Computed values

* cubic GaP, phosphorus-on-gallium antisite defect (PGa), in its lowest form at each charge: r²SCAN (remark: not checked against measurements) lowest diagonal component of the elastic dipole tensor in its principal axes, for charge state +1 and a Fermi level at the valence band edge (positive if it swells the crystal) -2.2 eV, intermediate principal value of the elastic dipole tensor (positive = expansive) for charge state +1, Fermi level at the VBM -2.2 eV, largest principal value of the elastic dipole tensor in charge state +1 with the Fermi level at the VBM (positive for lattice expansion) 5.9 eV
* beta-SiC, carbon vacancy (VC), in its lowest form at each charge: r²SCAN (remark: not checked against measurements) lowest diagonal component of the elastic dipole tensor in its principal axes, for charge state +1 and a Fermi level at the valence band edge (positive if it swells the crystal) -4.8 eV, intermediate principal value of the elastic dipole tensor (positive = expansive) for charge state +1, Fermi level at the VBM -4.8 eV, largest principal value of the elastic dipole tensor in charge state +1 with the Fermi level at the VBM (positive for lattice expansion) 5.6 eV
* ordered Hf₀.₅Zr₀.₅O₂ (space group No. 7), aluminum–fluorine complex (AlHf–FO), an ordered alloy, in its lowest form at each charge: DD-r2SCAN (remark: the supercell may bias an open shell's anisotropy; not checked against measurements) lowest diagonal component of the elastic dipole tensor in its principal axes, for charge state -1 and a Fermi level at the valence band edge (positive if it swells the crystal) -1.9 eV, intermediate principal value of the elastic dipole tensor (positive = expansive) for charge state -1, Fermi level at the VBM 1.0 eV, largest principal value of the elastic dipole tensor in charge state -1 with the Fermi level at the VBM (positive for lattice expansion) 5.5 eV
* m-ZrO₂, hydrogen–oxygen complex (Hᵢ–Oᵢ), in its lowest form at each charge: r²SCAN (remark: not checked against measurements) lowest diagonal component of the elastic dipole tensor in its principal axes, for charge state +1 and a Fermi level at the valence band edge (positive if it swells the crystal) 0.9 eV, intermediate principal value of the elastic dipole tensor (positive = expansive) for charge state +1, Fermi level at the VBM 4.0 eV, largest principal value of the elastic dipole tensor in charge state +1 with the Fermi level at the VBM (positive for lattice expansion) 8.5 eV
* diamond cubic Si (space group No. 227), boron–lithium complex (B_Si–Liᵢ), in its lowest form at each charge: r²SCAN algebraically smallest eigenvalue of Pij, the elastic dipole tensor, in the 0 charge state (positive if the crystal expands) -8.2 eV, median of the three elastic dipole tensor eigenvalues for the defect with charge 0 (positive when the crystal tends to expand) -6.1 eV, highest principal component of the elastic dipole tensor, P_max (charge state 0, positive for expansion of the host) -6.1 eV
* cubic diamond (C), substitutional gold atom (AuC), in its lowest form at each charge: DD-r2SCAN (remark: the spin is unsure) lowest diagonal component of the elastic dipole tensor in its principal axes, for charge state +1 and a Fermi level at the valence band edge (positive if it swells the crystal) 34.4 eV, intermediate principal value of the elastic dipole tensor (positive = expansive) for charge state +1, Fermi level at the VBM 48.8 eV, largest principal value of the elastic dipole tensor in charge state +1 with the Fermi level at the VBM (positive for lattice expansion) 48.8 eV
* alpha-quartz SiO₂, hydrogen–hydrogen complex (Hᵢ–Hᵢ), in its lowest form at each charge: HSE06 (remark: not checked against measurements) algebraically smallest eigenvalue of Pij, the elastic dipole tensor, in the 0 charge state (positive if the crystal expands) 0.7 eV, median of the three elastic dipole tensor eigenvalues for the defect with charge 0 (positive when the crystal tends to expand) 3.5 eV, highest principal component of the elastic dipole tensor, P_max (charge state 0, positive for expansion of the host) 4.9 eV
* MgO (space group Fm-3m), Zr on Mg's site, in its lowest form at each charge: DD-r2SCAN (remark: the supercell may bias an open shell's anisotropy; not checked against measurements) algebraically smallest eigenvalue of Pij, the elastic dipole tensor, in the 0 charge state (positive if the crystal expands) 11.1 eV, median of the three elastic dipole tensor eigenvalues for the defect with charge 0 (positive when the crystal tends to expand) 11.1 eV, highest principal component of the elastic dipole tensor, P_max (charge state 0, positive for expansion of the host) 14.1 eV